According to ωB97M-V/SMD//B3LYP-D4, the second transition state in the aqueous cleavage of the Si-C bond of Si(OH)3-C6H5 (a cluster model of a low-k film, as made or after a plasma) by F⁻ (3 further explicit waters, etchant at 1 mol/L, associative path; at this point: Si-C breaks and 2 H transfers) has a Wiberg bond order between the central Si and the leaving C of 0.20, a q_IAO(central Si) of 1.92 e and a partial charge on the leaving carbon from intrinsic atomic orbital analysis of -0.45 e. According to ωB97M-V/SMD//B3LYP-D4, the first transition state in the aqueous cleavage of the Si-C bond of SiF3-C2H5 (a cluster model of a low-k film, as made or after a plasma) by water (3 further explicit waters, in pure water, associative path; at this point: Si-O forms) has a Wiberg bond order between the central Si and the leaving C of 0.82, a q_IAO(central Si) of 1.99 e, a partial charge on the leaving carbon from intrinsic atomic orbital analysis of -0.75 e and a WBI(Si–O, forming) of 0.09. At the ωB97M-V/SMD//B3LYP-D4 level, the intermediate in the aqueous cleavage of the Si-C bond of Si(OH)3-C2H5 (a cluster model of a low-k film, as made or after a plasma) by HF2⁻ (3 further explicit waters, etchant at 1 mol/L, associative path; at this point: adduct) shows a Wiberg bond order between the central Si and the leaving C of 0.75, a q_IAO(central Si) of 1.81 e, a partial charge on the leaving carbon from intrinsic atomic orbital analysis of -0.73 e and a Wiberg index of the Si–F bond just formed of 0.47. At the ωB97M-V/SMD//B3LYP-D4 level, the second transition state in the aqueous cleavage of the Si-C bond of Si(OH)3-CH2Si(OH)3 (a cluster model of SiC or SiCO) by acid hydrolysis with H3O⁺ (3 further explicit waters, etchant at 1 mol/L, dissociative path; at this point: Si-C breaks and H transfer) shows a Wiberg bond order between the central Si and the leaving C of 0.05, a q_IAO(central Si) of 1.98 e and a partial charge on the leaving carbon from intrinsic atomic orbital analysis of -0.95 e. According to ωB97M-V/SMD//B3LYP-D4, the intermediate in the aqueous cleavage of the Si-C bond of Si(OH)3-CH3 (a cluster model of a low-k organosilicate) by HF2⁻ (1 further explicit water, etchant at 1 mol/L, associative path; at this point: adduct) has a Wiberg bond order between the central Si and the leaving C of 0.75, a q_IAO(central Si) of 1.83 e, a partial charge on the leaving carbon from intrinsic atomic orbital analysis of -0.94 e and a Wiberg index of the Si–F bond just formed of 0.45.